First-principles data

We ran GGA-PBEsol on rhombohedral CoGeSr2 (R3m) (remark: without LO-TO splitting) and found that its top optical phonon is 236 cm-1.

We ran SevenNet-l3i5 (machine-learned potential) on trigonal Se5Sn3TeZn3 (P3m1) (remark: without LO-TO splitting) and found that its top optical phonon is 198 cm-1.

We ran GGA-PBEsol on trigonal Cu2LaO4Sc (P-3m1) (remark: without LO-TO splitting) and found that its top optical phonon is 718 cm-1.

We ran PET-OMat-S (machine-learned potential) on rhombohedral FeGaO6Zn3 (R3m) (remark: without LO-TO splitting) and found that its top optical phonon is 629 cm-1.

When monoclinic ordered CdS0.75Te0.125Se0.125 (Pm) is calculated with Stillinger-Weber (force field) (remark: without LO-TO splitting), the top optical phonon is 375 cm-1.

We ran GGA-PBEsol on monoclinic CuS2Y (C2/m) (remark: without LO-TO splitting) and found that its top optical phonon is 338 cm-1.

We ran PET-OMat-S (machine-learned potential) on trigonal Al2Co7 (P-3m1) (remark: without LO-TO splitting) and found that its top optical phonon is 351 cm-1.

We ran GGA-PBEsol on tetragonal CaIn2Pb (P4/mmm) (remark: without LO-TO splitting) and found that its top optical phonon is 178 cm-1.